DFT results

Crystal & Case & Method & Remark & Result \\
\hline
reaction Ru(C2H5)Cp(CO)2* → Ru(C2H5)Cp(CO)* + CO* on Ru(10-15) precovered with 11.8 H per nm² & cell cross-section 1.69 nm^2 & rev-vdW-DF2 & this method missed its lab check on clean surfaces' barriers; the saddle has no imaginary mode on a rigid slab & barrier height from the adsorbed reactant to the transition state 0.20 eV; transition-state energy relative to the gas-phase reactant -1.85 eV \\
the reaction MoO2(acac)2* → MoO(acac)2* + O* on Mo(110) precovered with 14.3 Zn per nm² & 1.75 nm² cell, acac: acetylacetonate & optB88-vdW//rev-vdW-DF2 & the same calculation in rev-vdW-DF2 missed its lab check on clean surfaces' barriers & barrier height from the adsorbed reactant to the transition state 1.30 eV; transition-state energy relative to the gas-phase reactant -0.65 eV \\
reaction Ni(CH2CHCH2)(Cp)* → Ni(Cp)* + CH2CHCH2* on Ni-terminated δ-Ni2Si(100) (axes b < a < c) precovered with 3.8 Cl per nm² & cell cross-section 1.05 nm^2 & RPBE//rev-vdW-DF2 & the layer rearranges into a higher form than its reference, and a lower one may exist; the barrier may be too high, as the path starts above the reactants' lowest state; the reactant is unbound in this method, so this means little & barrier height from the adsorbed reactant to the transition state 0.28 eV \\
reaction dmap* → CH3CHCH2N(CH3)CH3* + O* on Al/Cu-terminated θ-CuAl2(101) & dmap: 1-dimethylamino-2-propoxide & RPBE//rev-vdW-DF2 & the barrier may be too low, as DFT didn't follow the whole path & barrier height from the adsorbed reactant to the transition state 1.17 eV \\
Si3H8* → SiH3SiH2* + SiH3* on Si-terminated TaSi2(10-12) with 7.9 CH3O nm⁻² preadsorbed & cell cross-section 1.53 nm^2 & optB88-vdW//rev-vdW-DF2 & the same calculation in rev-vdW-DF2 missed its lab check on clean surfaces' barriers; the surface itself rearranges; the layer rearranges into a lower form than its reference; an adsorbed state may be short-lived; it may split as it lands; the layer has a lower arrangement that the search missed; counts from the reactant's rearranged layer; the top may be too high, as its layer is in a higher form than the reactant's; the search may have missed a lower arrangement of the layer; may include a further rebuilding of the surface; getting through the layer probably has a higher barrier; only an estimate, as no saddle converged & barrier height from the adsorbed reactant to the transition state 1.82 eV \\
CH3CH2I* → C2H5* + I* on Rh(111) with 5.0 × 10¹⁴ I atoms/cm² present beforehand & cell cross-section 1.01 nm^2 & r2SCAN+rVV10//rev-vdW-DF2 & the same calculation in rev-vdW-DF2 missed its lab check on clean surfaces' barriers; the slab's lower magnetic state isn't used & barrier height from the adsorbed reactant to the transition state 0.77 eV; activation barrier for the back reaction starting from separately adsorbed products 1.18 eV; change in apparent activation energy relative to the clean surface, both measured from the gas phase 1.23 eV \\
SiH2Cl2* → SiH2Cl* + Cl* step on Si-terminated Mo3Si(110) at a N(CH3)2 precoverage of 3.7 nm⁻² & cell cross-section 1.35 nm^2 & r2SCAN+rVV10//rev-vdW-DF2 & the same calculation in rev-vdW-DF2 missed its lab check on clean surfaces' barriers; the layer rearranges into a higher form than its reference, and a lower one may exist; the search may have missed a lower arrangement of the layer & barrier height from the adsorbed reactant to the transition state 0.40 eV; activation barrier for the back reaction starting from separately adsorbed products 0.23 eV; transition-state energy relative to the gas-phase reactant -1.04 eV; change in apparent activation energy relative to the clean surface, both measured from the gas phase 0.31 eV \\
elementary step AlH(CH3O)* → Al(CH3O)* + H* on D0₂₃-type ZrAl3(110) with Al termination & - & RPBE//rev-vdW-DF2 & - & barrier height from the adsorbed reactant to the transition state 0.62 eV \\